First-principles data

* Ca3IrN3 (Cmcm): DFT (r2SCAN) permittivity at 633 nm (ε1) 3.1, permittivity at 633 nm (ε2) 3.6